Computed values

According to r²SCAN+SOC, intermetallic Zr4AgIn3 (space group P4/mmm) has a N(E) within ~0.2 eV of E_F of 0.634 states/eV per atom.
At the r2SCAN level, LiLa2AuO2Te2 (space group P-4m2) shows a volume per atom of 21.7 Å^3/atom.
At the PET-OMAD-S (machine-learned potential) level, Sn6S2SeTe3 (space group Pmmm) shows a volume per atom of 28.1 Å^3/atom.
At the PBEsol level, intermetallic FeCo2Pd (space group P3m1) shows an element-resolved orbital moment for the most magnetic element of 0.080 μ_B, an elastic modulus C11 of 307.2 GPa, an elastic modulus C12 of 190.0 GPa, an elastic modulus C13 of 132.8 GPa, an elastic modulus C33 of 364.9 GPa and an elastic modulus C44 of -1.17 GPa.
At the TM level, silver manganese gallium selenide (Ag2MnGaSe4) (space group C2) shows a N(E) within ~0.4 eV of E_F of 0.311 states/eV per atom, a spin polarization near the Fermi level of 91.88 % and a highest spin moment of any atom of 3.875 μ_B.
According to HSE06, niobium cobalt silicide (NbCo2Si) (space group Fm-3m) has a volume per atom of 12.6 Å^3/atom.
At the LDA level, CoPt2Cu3 (space group Pmmm) shows a compression modulus of 234 GPa.
According to HSE06+D3(BJ), C2H6N10S2 (space group P-1) (external pressure of 4.5 GPa) (remark: doubtful: the cell isn't fully relaxed) has a volume per atom of 9.1 Å^3/atom.
At the PBEsol level, Ge2C3 (space group C2/m) (remark: doubtful: the gap is so narrow that the bands may be inverted) shows a m_h* (harmonic average over directions) of 0.242 m₀.
At the r2SCAN level, intermetallic Ti2NbCu6Al3 (space group P4/mmm) (ε_biax = -0.5% in the (001) plane) shows a N(E) within ~0.4 eV of E_F of 0.471 states/eV per atom, a spin polarization near the Fermi level of 10.56 % and a highest spin moment of any atom of 0.761 μ_B.
According to r2SCAN, K4Au2PBi (space group Amm2) (uniaxial strain ε = -1% along [100]) has a ΔE vs. the undeformed cell of 0.142 meV atom⁻¹ and a longitudinal stress in uniaxial tension (+) or compression (−) of -0.122 GPa.
According to BEEF-vdW, intermetallic Cu7Ag (space group Fm-3m) (with the lattice vectors of Pd7Ag) has a N(E) within ~0.2 eV of E_F of 0.355 states/eV per atom, an elastic modulus C11 of 52.27 GPa and an elastic modulus C12 of 22.67 GPa.
At the r²SCAN0 level, SnGeSe2 (space group P21/m) shows a calculated energy band gap of 1.70 eV.
According to PBEsol, IrCo2Ni8 (space group C2/m) (-3% uniaxial strain along [010], other dimensions held) has a N(E) within ~0.4 eV of E_F of 1.341 states/eV per atom, a spin polarization near the Fermi level of -40.68 %, a highest spin moment of any atom of 1.703 μ_B, a ΔE vs. the undeformed cell of 10.44 meV atom⁻¹ and a longitudinal stress in uniaxial tension (+) or compression (−) of -10.35 GPa.
According to r²SCAN+rVV10, Ge2TeSe6 (space group C2/m) (ε_biax = +0.8% in the (010) plane) has a maximum first-shell bond length around tellurium of 2.793 Å and a lattice strain Δd/d_0 of the (010) planes of -0.377 %.
At the MS0 level, hafnium iridium germanide (HfIr6Ge6) (space group P6/mmm) (remark: doubtful: it includes the strain energy of another functional's geometry) shows a ΔE_f of -0.27 eV atom⁻¹.
At the rVV10 level, intermetallic CrFe5Zn2 (space group I4/mmm) (remark: doubtful) shows a ΔE_f of 0.05 eV atom⁻¹.
At the PBEsol level, intermetallic W2Pd2AgAu (space group Imma) (external pressure of 4 GPa) shows a calculated energy band gap of 0.00 eV.
According to PET-OMAD-S (machine-learned potential), intermetallic Sc3Cu2Hg (space group P4/mmm) has a Hill-averaged shear modulus G_H of 38.96 GPa, a modulus of elasticity (Hill average) of 101.6 GPa, an elastic modulus C11 of 122.6 GPa, an elastic modulus C12 of 64.12 GPa, an elastic modulus C13 of 71.87 GPa and an elastic modulus C33 of 116.7 GPa.
At the PBEsol level, barium strontium manganese oxide (Ba3SrMn2O6) (space group C2) shows a ΔE_f of -2.36 eV atom⁻¹.
According to r2SCAN, zirconium bismuth phosphide (Zr3Bi2P) (space group Cmcm) has a density of 8.811 g cm⁻³, an avg. NN distance r_NN of 2.785 Å, a length of lattice vector a of 3.630 Å, a length of lattice vector b of 10.49 Å, a c-axis lattice parameter of 14.31 Å and an average distance from the P site to its 7 nearest neighbors of 2.793 Å.
According to PBEsol, tantalum cobalt germanide (TaCoGe2) (space group P4/nmm) has a lowest q = 0 optical phonon frequency ν_opt (minus sign if imaginary) of 82.48 cm⁻¹.
According to HSE06+D3, C14H18Ag2Cl4N2 (space group C2/m) has a volume per atom of 11.5 Å^3/atom.
At the SG4 level, Co4CN (space group Fdd2) shows a N(E) within ~0.4 eV of E_F of 0.929 states/eV per atom.